Task: estimate the PET-OMAD-S (machine-learned potential) result for Ru1 Sn2 (I4/mcm) (remark: without LO-TO splitting).
Answer: highest-frequency Γ mode without LO–TO splitting 234 cm^-1

Q: What does LDA give for Ca1 K1 O2 Rb1 (I4mm)?
A: The atomic volume is 22.6 A^3/atom.

Task: estimate the r²SCAN result for H6 Mn2 Sr1 (P6/mmm) (remark: doubtful).
Answer: largest local spin magnetic moment μ_spin 3.125 μ_B

Task: estimate the QSGW result for CdI2-type tin(IV) selenide (+1.5% axial strain in the [1-100] direction).
Answer: calculated band gap 1.46 eV
Experimentally, unstrained SnSe2 (P-3m1) has a band gap of 1.02 eV.

Q: What does HSE give for Ir3 P4 Rh1 S4 (R3)?
A: The formation energy per atom is -0.96 eV/atom.

Q: What does SevenNet-l3i5 (machine-learned potential) give for Ga1 In4 P4 Sb1 (R3m)?
A: The lowest q = 0 optical phonon frequency ν_opt (minus sign if imaginary) is 31.49 cm^-1.

Task: estimate the GGA-PBEsol result for Fr2KIBr2 (C2/m).
Answer: electron band mass 0.32 m₀

Q: What does EAM (force field) give for Mo1 Pt5 (Cmmm)?
A: The atomic volume is 15.2 A^3/atom.

Q: What does optB86b-vdW give for Mg2V4CN (P-3m1)?
A: The formation energy per atom is -0.47 eV/atom.

Task: estimate the CAM-B3LYP result for CsK2BiF6 (R3).
Answer: atomic volume 22.2 A^3/atom

Q: What does MACE-MPA-0 (machine-learned potential) give for Al1 C2 Mo4 Ti1 (P-6m2)?
A: The formation energy per atom is -0.17 eV/atom.

Task: estimate the GGA-PBEsol result for Ga1 In2 N4 Sc1 (Cm) (ε_biax = +2% in the (100) plane, all other strains zero).
Answer: lowest q = 0 optical phonon frequency ν_opt (minus sign if imaginary) 41.63 cm^-1